Computed values

formula; system; functional; remark; work function of the bare surface [eV]
bare Cu(100); ordered monolayer of the thiol C12H26S (R-SH → RS* + ½ H2, R = dodecyl), 4.51 molecules per nm², 2 per cell; r²SCAN+rVV10 on rev-vdW-DF2 geometries; not checked against measurements; 4.65